Computed values

* beta-Ga2O3 (C2/m), C on O's site next to Sn on Ga's site, charge +1, on the O site with 3 Ga at 1.84 to 1.94 Å and the Ga site with 6 O at 1.94 to 2.07 Å, atom: Sn with 5 O at 2.05 to 2.20 Å and 1 C at 2.09 Å, part of the defect: PBEsol ΔSCF on r2SCAN geometries (remark: such values missed their lab check, which had only other elements) Sn 3d core-level binding energy shift relative to substitutional Sn on the Ga site in charge state +1 -0.51 eV
* monoclinic hafnium oxide (P2₁/c, #14), Sn_Hf–Y_Hf, charge -1, atom: Sn with 7 O at 1.99 to 2.56 Å, part of the defect: PBEsol ΔSCF on r2SCAN geometries (remark: such values missed their lab check, which had only other elements) Sn 3d core-level binding energy shift relative to substitutional Sn on the Hf site in charge state 0 -0.25 eV